At the DFT-r2SCAN level, Cl at an interstitial site in Pb₂ZrTiO₆ [R3m] (remark: this charge state isn't settled) shows a nearest-neighbour distance d_NN of Cl (neighbour: Ti), charge -1 of 2.46 Å.